DFT results

At the optB88-vdW level, In2TeS (Ima2) (under +6.75% shear between [100] and [010]) shows a strain energy E_s of 4.583 meV/atom and a stress in shear of 0.707 GPa. According to LDA, the Ag-Cu-Sn compound AgCu5Sn2 (Pm) (uniaxially strained by +1.5% along [100]) has an atomic volume of 14.2 Å³ per atom. At the PBE level, tungsten molybdenum oxide (W3MoO12) (Pmm2) (under biaxial strain of -3% in the (001) plane) (remark: doubtful) shows a reciprocal of the direction-averaged inverse hole effective mass of 1.518 m_e. According to PBE+D3(BJ), scandium selenide (ScSe) (P-3m1) (biaxially strained by +2% in the (0001) plane, cell otherwise fixed) has a calculated VBM–CBM gap of 0.00 eV. According to LDA, Al3BN4 (P3m1) (at p = 2 GPa) has a ΔV/V_0 of -0.846 %. At the revTPSS level, the Ta-Co compound Ta2Co (I4/mcm) shows a near-Fermi-level density of states (DOS, window half-width ≈ 0.2 eV) of 0.818 states/eV per atom. According to PBE, galena (PbS) (Fm-3m) (uniaxially strained by +0.75% along [001]) has a wavenumber of the lowest-lying optical phonon at the Brillouin zone centre (negative if imaginary) of 39.12 cm^-1. At the PET-OMAD-S (machine-learned potential) level, Zr2Si3C3Sn2 (P3m1) shows an atomic volume of 16.1 Å³ per atom. At the r2SCAN level, TaCr2 (P63/mmc) shows a wavenumber of the lowest-lying optical phonon at the Brillouin zone centre (negative if imaginary) of 84.81 cm^-1. According to WC, MgZnSe2 (R-3m) (-2% uniaxial strain along [0001]) (remark: doubtful: the gap is so narrow that the bands may be inverted) has a reciprocal of the direction-averaged inverse hole effective mass of 0.543 m_e. At the HSE03 level, A-Gd2O3 shows a max. atomic spin moment m_s of 6.844 μB. At the PET-OMat-S (machine-learned potential) level, the Co-Pt-Ni compound Co6PtNi (P-6m2) shows a shear modulus (VRH average) of 93.00 GPa, a VRH-averaged elastic modulus E of 232.3 GPa, an elastic stiffness constant C11 of 284.6 GPa, an elastic stiffness constant C12 of 98.51 GPa, an elastic stiffness constant C13 of 72.91 GPa and an elastic stiffness constant C33 of 330.4 GPa. According to r2SCAN, Ga5InN6 (P3m1) (+1% biaxial strain in the (0001) plane) has a strain along the (0001) plane normal of -0.501 %. At the HSE06 level, InGa3Se4 (P3m1) shows a calculated minimum direct band gap of 1.440 eV. According to Tersoff (force field), wurtzite GaAs (biaxially strained by +2.4% in the (0001) plane, cell otherwise fixed) has a wavenumber of the lowest-lying optical phonon at the Brillouin zone centre (negative if imaginary) of 98.50 cm^-1. According to TPSS, HfTi2VSi4 (Pmm2) (remark: doubtful: it includes the strain energy of another functional's geometry) has a formation energy of -0.49 eV per atom.